First-principles data

## CdMg<sub>3</sub>S<sub>3</sub>Se (Amm2)
PET-MAD-S 1.6 (machine-learned potential) results
V/N: 24.2 A^3/atom

## Ir<sub>3</sub>Fe (P6<sub>3</sub>/mmc)
HSE06 results
remark: not the ground state
N(E) within ~0.2 eV of E<sub>F</sub>: 0.606 states/eV per atom
spin polarization P close to the Fermi level: 20.44 %
maximum atom-resolved spin moment: 3.573 μ_B

## SrCaAu<sub>2</sub>Si<sub>2</sub> (P-3m1)
OFR2 results
E<sub>form</sub>: -0.67 eV per atom

## Cu<sub>2</sub>Se (copper(I) selenide) (P-3m1)
LDA (VWN) results
remark: doubtful
average Fermi velocity: 5.038 10⁵ m/s

## Be3Hg2Zn3S8 (P3m1)
PET-OMat-S (machine-learned potential) results
lowest optical-branch frequency at the BZ center (negative for an imaginary mode): 23.80 cm-1

## CdMoF<sub>6</sub> (R-3)
HSE06 results
remark: doubtful: it relaxed to a cell whose proportions differ from the given one's by over 8%
V/N: 16.7 A^3/atom

## HfNi<sub>4</sub>S<sub>4</sub> (I-42m), +0.5% equibiaxial strain in (110)
PBEsol+DMFT results
largest long-lived d-shell local moment in the paramagnetic state: 0.532 μ_B
largest instantaneous d-shell magnetic moment: 1.056 μ_B
quasiparticle mass renormalization: 2.981

## In<sub>2</sub>GaBP<sub>4</sub> (I-42m), using the In<sub>2</sub>GaBAs<sub>4</sub> cell parameters
PBEsol results
incompressibility: 47 GPa

## In<sub>5</sub>SbAs<sub>4</sub> (I4/mmm), under 0.5 GPa pressure
r²SCAN results
lattice parameter a: 4.073 Å
c-axis length: 28.81 Å
mass density: 6.918 g/cm³
average nearest-neighbor distance ⟨d<sub>NN</sub>⟩: 2.820 Å
minimum first-shell distance around Sb: 2.880 Å
distance from Sb to its farthest first-shell neighbor: 3.027 Å

## CsLaGe<sub>2</sub>O<sub>6</sub> (P4/mmm), using the CsLaSn<sub>2</sub>O<sub>6</sub> cell parameters
HSE06 results
computed band gap: 0.00 eV

## SiGe (P-6m2), +1.5% equibiaxial strain in (10-10)
r²SCAN results
lowest optical-branch frequency at the BZ center (negative for an imaginary mode): 67.63 cm-1

## C<sub>18</sub>H<sub>12</sub>N<sub>2</sub>O<sub>2</sub> (C2), under 6 GPa pressure
r2SCAN+D3(BJ) results
lowest optical-branch frequency at the BZ center (negative for an imaginary mode): 74.60 cm-1

## NaLiV<sub>2</sub>Se<sub>3</sub>S (C2/m), +1.5% equibiaxial strain in (001)
r²SCAN results
V/N: 17.7 A^3/atom

## Na<sub>2</sub>YBiO<sub>4</sub> (P2/m)
OFR2 results
E<sub>form</sub>: -2.12 eV per atom

## LaCu4Sn2 (I4/mcm)
HISS results
V/N: 18.4 A^3/atom

## Pb<sub>4</sub>SnS<sub>4</sub>Te (I4mm)
PBEsol results
CBM effective mass: 0.17 m_e